## BaCuAs (barium copper arsenide) in I4_1md, tetragonal
GGA-PBEsol results
volume: 24.2 A^3/atom

## intermetallic ZrPd6Ga in P4/mmm, tetragonal, Cu dopant on a Pd site (Cu_Pd) (next to 2 Ga, 8 Pd and 2 Zr), 1 of 24 replaced
PET-MAD-S 1.6 (machine-learned potential) results
energy of substitution: 0.54 eV

## MoNiAs (molybdenum nickel arsenide) in P-62m, hexagonal, Pb dopant on an As site (Pb_As) (3-fold site), 1 of 9 replaced
GGA-PBEsol results
energy of substitution: 2.98 eV

## intermetallic Pt9In2Bi in P4/mmm, tetragonal, neutral Pt vacancy defect (Vac_Pt) (site 2 of 4), 24-atom cell, chemical potentials of the pure elements
r²SCAN+SOC results
remark: doubtful: it includes the strain energy of another functional's geometry
defect formation enthalpy ΔHf: 0.82 eV

## SrAu2SnSe4 in I222, (010) surface, 7.9 Å film
HSE results
computed energy gap: 2.07 eV

## intermetallic ZrTa2Fe3 in P4/mmm, tetragonal
EAM (force field) results
bulk elastic modulus: 153 GPa

## pyrite-type ruthenium oxide, Cu dopant on a Ru site (Cu_Ru), 1 of 8 replaced
HISS results
DOS within ~0.4 eV of EF: 0.275 states/eV per atom

## intermetallic PdNiSn, thin (010)-oriented layer, around 9 Å in thickness, indices relative to the ordered structure's axes, outermost Pd exchanged for Ag
HSE results
electron work function: 4.32 eV

## CuGa5O8 in F-43m, Cl substituting for O (next to 4 Ga), 1 in 16
LDA results
DOS within ~0.4 eV of EF: 0.128 states/eV per atom
net spin magnetization integrated over the cell: 0.001 μB
maximum local spin moment: 0.000 μB

## cubic calcium hexafluorozirconate
HSE03 results
computed energy gap: 9.01 eV

## intermetallic Ba2MgPd4In3 in C222, orthorhombic, Sr dopant on a Ba site (Sr_Ba), 1 of 6 replaced
r²SCAN results
energy of substitution: -0.03 eV

## intermetallic LiScAuAl in F-43m, cubic
r²SCAN results
formation energy: -0.72 eV/atom

## InN in F-43m, Er substituting for In, 1 in 16
MS-PBEl results
computed ε(lowest unoccupied) − ε(highest occupied): 0.000 eV

## BaCuAlSi2 in I-4m2, (100) surface, 6.5 Å film
vdW-DF3-opt1 results
remark: doubtful: the average over energy may be far from the value at the Fermi level itself, and can even change the other way
DOS within ~0.2 eV of EF: 0.420 states/eV per atom

## intermetallic IrNiCuAl (110) in F-43m, cubic, 8.2 Å slab
BEEF-vdW results
electron work function: 5.05 eV

## K6Fe2O5 (potassium iron oxide) in Cm, monoclinic, neutral K vacancy defect (Vac_K) (4-fold site), 26-site supercell
HLE16 results
remark: doubtful
net spin magnetization integrated over the cell: 9.001 μB
maximum local spin moment: 3.694 μB

## Ba4Fe3PbO12 (barium iron lead oxide) in Im-3m, cubic, La dopant on a Ba site (La_Ba), 1 of 8 replaced
GGA-PBEsol results
remark: doubtful
spin polarization near the Fermi level: -50.65 %

## intermetallic CoIn8 (10-10) in P-62m, hexagonal, 13.5 Å slab
HISS results
remark: doubtful: it includes the strain energy of another functional's geometry
E_surf: 0.52 J m⁻²

## Ba1 Ge2 Mg4 Si1 in P4/mmm, tetragonal, neutral Si vacancy defect (Vac_Si), 32-atom cell, chemical potentials of the pure elements
AM05 results
remark: doubtful: it includes the strain energy of another functional's geometry
defect formation enthalpy ΔHf: 1.74 eV

## Hg2ZnTe3 (mercury zinc telluride) in I-4m2, tetragonal
HSE results
formation energy: -0.38 eV/atom

## intermetallic MoRu10Co in R-3, rhombohedral, Ir dopant on a Co site (Ir_Co), 1 of 4 replaced
AM05 results
remark: doubtful: it includes the strain energy of another functional's geometry
energy of substitution: -0.48 eV

## Ta2Co2AlSb (tantalum cobalt aluminum antimonide) in I-42d, tetragonal
optPBE-vdW results
remark: doubtful: it includes the strain energy of another functional's geometry
formation energy: -0.35 eV/atom

## intermetallic Ba2Zn4In3Sn in C222, orthorhombic, Cu dopant on a Zn site (Cu_Zn) (site 2 of 3), 1 of 12 replaced
GGA-PBEsol results
remark: doubtful
energy of substitution: 0.44 eV

## Al3 Ga4 N5 P2 in Cm, monoclinic, neutral Ga vacancy defect (Vac_Ga) (site 2 of 4), 28-site supercell
r²SCAN results
average nearest-neighbor outward relaxation at the defect site: 0.281 Å
largest atomic shift in the host crystal: 0.352 Å

## ordered Sn0.25Si0.75 in P-4m2, tetragonal
HSE results
computed largest Eg near the Fermi energy: 0.574 eV
computed ε(lowest unoccupied) − ε(highest occupied): 0.574 eV

## intermetallic CaMgIn in P-62m, hexagonal
PET-OMAD-S (machine-learned potential) results
bulk elastic modulus: 36 GPa

## ScPtNiSn in F-43m, (110) surface, 9.0 Å film
r²SCAN results
mean nearest-neighbour (NN) spacing: 2.603 Å
slab thickness between the outermost nuclei: 7.137 Å
minimum nearest-neighbour distance: 2.470 Å

## intermetallic ScAuAg (100) in P4/nmm, tetragonal, 5.3 Å slab
HSE results
remark: doubtful: it includes the strain energy of another functional's geometry
E_surf: 1.60 J m⁻²

## MgCd3Sn2O8 (magnesium cadmium tin oxide) in Pm, monoclinic, neutral O self-interstitial (O_i), 56-atom cell, chemical potentials of the pure elements
SevenNet-l3i5+D3(BJ) (machine-learned potential) results
defect formation enthalpy ΔHf: 1.45 eV

## intermetallic MnNi2Ga3 in P4/mmm, tetragonal
GGA-PBEsol results
second-order elastic constant C13: 151.5 GPa
second-order elastic constant C33: 188.0 GPa
second-order elastic constant C44: 99.13 GPa
maximum local spin moment: 2.243 μB
Poisson's ratio (Hill): 0.331
speed of sound (longitudinal, polycrystalline): 5.380 km s⁻¹

## Ge2 Mo1 Si2 W1 in Cmmm, orthorhombic
r²SCAN results
average distance from W to its 10 nearest neighbors: 2.658 Å

## orthorhombic perovskite sodium iron trifluoride (100), 5.7 Å slab
r²SCAN results
E_surf: 0.52 J m⁻²